Calculated properties

compound & space group & theory & remark & result \\
\hline
RhAu$_{3}$Zn$_{7}$ & Cmcm & r2SCAN meta-GGA & - & states at the Fermi level per eV per atom of its element (Rh 4d) 0.42; states at the Fermi level per eV per atom of its element (Au 5d) 0.067; states at the Fermi level per eV per atom of its element (Zn 3d) 0.007 \\
Ca$_{2}$LaAgF$_{8}$ & I4/mmm & r2SCAN meta-GGA & - & electron density of states mass 0.63 m_e; effective density of conduction states at 300 K 1.3e+19 per cm³; distance to the next conduction band 0.91 eV; hole mass 15 m_e; hole density of states mass 22 m_e; effective density of valence states at 300 K 2.6e+21 per cm³ \\
SrAl$_{2}$O$_{4}$ & C2 & r2SCAN meta-GGA & - & mean Bader basin volume (Sr) 18.0 Å³; mean Bader basin volume (Al) 3.5 Å³; mean Bader basin volume (O) 17.9 Å³ \\
Ca2Zn3Al5 & Ibam & r2SCAN meta-GGA & - & elastic constant (C44) 45.3 GPa; elastic constant (C55) 48.8 GPa; elastic constant (C66) 48.5 GPa \\
Ce2MnO2S2 & C2/m & HSE06 hybrid DFT & - & computed least direct gap 2.98 eV \\
CePa$_{4}$O$_{10}$ & I4/mmm & HSE06 hybrid DFT & - & sizes of the largest moments within atomic spheres (Ce) 0.94 μB; sizes of the largest moments within atomic spheres (Pa) 0.72 μB \\
ScZr$_{2}$N$_{3}$ & Immm & r2SCAN meta-GGA & metallic, and in good metals electrons carry most of the heat & electronic thermal conductivity by Wiedemann Franz at 300 K 56 W/(m K); bulk over shear modulus 1.44; longitudinal sound speed 8.70 km/s; transverse sound speed 5.23 km/s; mean sound speed 5.78 km/s; Debye temperature 756 K; minimum lattice thermal conductivity 2.1 W/(m K) \\
Sr2Rh2Cu & Immm & r2SCAN meta-GGA & - & elastic constant (C11) 118 GPa; elastic constant (C12) 72.0 GPa; elastic constant (C13) 29.0 GPa; elastic constant (C22) 145 GPa; elastic constant (C23) 45.9 GPa; elastic constant (C33) 101 GPa \\
ZrCuP & I4/mmm & r2SCAN meta-GGA & - & shear modulus 74.2 GPa; Young's modulus 191 GPa; Poisson ratio 0.29; density 6.81 g/cm³; hydrostatic bulk modulus 150 GPa; universal anisotropy index 0.64 \\
Sr$_{3}$AlSb$_{3}$ & Pnma & r2SCAN+rVV10 shifted to the HSE06 gap & - & computed onset above band gap 0.38 eV; onset of direct absorption at 10 per μm 2.16 eV; direct absorption at 589 nm 6.1 per μm; efficiency of an ideal solar cell 0.5 μm thick by direct absorption 18.2 % \\
Bi4MnFe3O12 & P1 & HSE06 hybrid DFT & - & computed band gap 2.64 eV \\
Ba$_{3}$Au$_{4}$Al$_{2}$ & C2/m & r2SCAN meta-GGA & - & mean Bader charge (Ba) 1.28 e; mean Bader charge (Au) -1.63 e; mean Bader charge (Al) 1.33 e \\
SnSiS3 & P21/c & r2SCAN+rVV10 & - & energy above hull 0.0 meV/atom; cohesive energy 4.17 eV/atom; density 3.34 g/cm³; formation energy with spin-orbit coupling -0.661 eV/atom \\
Bi$_{12}$O$_{16}$(AsO$_{4}$) & I23 & r2SCAN meta-GGA & - & states at Fermi level with spin-orbit coupling 0.17 per eV per atom \\
GaCrTi$_{3}$Se$_{8}$ & R3m & r2SCAN meta-GGA & - & computed band gap 0.15 eV \\
Y$_{5}$InGa$_{2}$ & I4/mcm & r2SCAN meta-GGA & - & bulk modulus 60 GPa \\
Y$_{4}$RhGa & C2/c & r2SCAN meta-GGA & metallic, and in good metals electrons carry most of the heat & bulk over shear modulus 2.45; longitudinal sound speed 3.83 km/s; transverse sound speed 1.97 km/s; mean sound speed 2.21 km/s; Debye temperature 221 K; minimum lattice thermal conductivity 0.49 W/(m K) \\
KMnOsO$_{6}$ & P312 & r2SCAN meta-GGA & - & hole mass (in the ab plane) 44 m_e \\
Zr$_{4}$GeSi$_{3}$ & Pm & r2SCAN meta-GGA & - & volume 17.9 Å³/atom \\
V$_{3}$Sb(PO$_{4}$)$_{6}$ & P1 & r2SCAN meta-GGA & - & electron density of states mass 9.2 m_e; effective density of conduction states at 300 K 7e+20 per cm³; distance to the next conduction band of its spin 0.07 eV; distance to the conduction bottom of the other spin 0.43 eV; hole mass 15 m_e; hole density of states mass 9.4 m_e \\
ZrIrSn & P$\bar{6}$2m & r2SCAN meta-GGA & - & plasma frequency 2.82 eV; rms Fermi velocity 6.41 ×10⁵ m/s; resistivity times mean free path 39.9 ×10⁻¹⁶ Ω m²; lowest plasma frequency 0.81 eV; highest plasma frequency 4.75 eV; resistivity times mean free path along best axis 14.3 ×10⁻¹⁶ Ω m² \\
TaPd7 & I4/mmm & r2SCAN meta-GGA & - & width of hyperbolic range 0.00 eV; mean interband ε2 from 800 to 2500 nm 49 \\
MgPd$_{3}$Sn & C2/c & r2SCAN meta-GGA & - & colour CIELAB (L*) 79; colour CIELAB (a*) 3; colour CIELAB (b*) 13; colour CIELAB (C*) 13 \\
Li$_{3}$PuO$_{4}$ & I4/mmm & r2SCAN shifted to the HSE06 gap & - & refractive index at 589 nm (across c) 2.05; refractive index at 589 nm (along c) 2.17 \\